DFT results

Ge1 Sc3 Si4(10-10) surface in #174 was studied in r2SCAN meta-GGA, where its adsorption energy of whole N2 in r2SCAN equals -0.54 eV. Within r2SCAN meta-GGA, S4 V3(001) surface in #12 is found to have an adsorption energy of whole N2 in r2SCAN of -0.77 eV. The (11-20) surface of HfRu3Al2 in P-3m1 was studied in r2SCAN meta-GGA, where its adsorption energy of whole N2 in r2SCAN equals -1.28 eV. Within r2SCAN meta-GGA, the (010) surface of Nd2NiIn in Cmcm is found to have an adsorption energy of whole N2 in r2SCAN of -2.18 eV. Within r2SCAN meta-GGA, the (130) surface of BaCe2O4 in Cmcm is found to have an adsorption energy of whole N2 in r2SCAN of -0.59 eV. Within r2SCAN meta-GGA, Ba7 Bi1 Cu2(110) surface in #36 is found to have an adsorption energy of whole N2 in r2SCAN of -2.24 eV. B1 Er1 Ir3(111) surface in #221 was studied in r2SCAN meta-GGA, where its adsorption energy of whole N2 in r2SCAN equals -0.66 eV. Within r2SCAN meta-GGA, the (010) surface of La3Ge2Si in Pnma is found to have an adsorption energy of whole N2 in r2SCAN of -1.06 eV. Within r2SCAN meta-GGA, S4 V5(110) surface in #87 is found to have an adsorption energy of whole N2 in r2SCAN of -0.65 eV. Al1 Ge8 La12 Si3(001) surface in #38 was studied in r2SCAN meta-GGA, where its adsorption energy of whole N2 in r2SCAN equals -1.75 eV. Within r2SCAN meta-GGA, Al1 Ge1 Si8 Ti5(001) surface in #2 is found to have an adsorption energy of whole N2 in r2SCAN of -0.67 eV. Within r2SCAN meta-GGA, Al1 C2 Ru6 Zr1(100) surface in #225 is found to have an adsorption energy of whole N2 in r2SCAN of -1.67 eV.